r2SCAN+rVV10 predicts that zirconium titanium sulfide (ZrTiS₆) (space group Pm, no. 6) has a B0 of 43 GPa. r²SCAN predicts that MgZn2Te3 (space group Imm2) has a shear modulus of 20 GPa and a Young's modulus of 52 GPa. r2SCAN+rVV10 predicts that face-centered cubic elemental magnesium has a magnetization M of 0.0 μ_B/atom. r2SCAN+rVV10 gives the (213̄1) surface of intermetallic CaGa₅ (space group P6/mmm, no. 191) an E_vac − EF of 4.0 eV. r2SCAN, against HSE06's band edges gives the point defect Pb_Mg in magnesium zinc oxide (MgZn₇O₈) (space group P3m1, no. 156) a depth of the donor charge transition level from the CBM of 1.32 eV and a min(ET − EV, EC − ET) for the deepest defect level of 1.32 eV. HSEsol gives HfSe₂S (space group P2₁/m, no. 11) a calculated direct band gap of 1.33 eV, a calculated density of 6.90 g/cm3 and an E_compound − E_competing phases of -18 meV/atom. r2SCAN+rVV10 gives barium hafnium selenide (BaHf₄Se₈) (space group R3̄m, no. 166) a formation energy from the elements of -1.7 eV/atom. r2SCAN+rVV10 predicts that NaInSnSe4 (space group I-4) has a calculated density of 4.41 g/cm3, an E_compound − E_competing phases of 49 meV/atom and a cohesive energy of 3.28 eV/atom.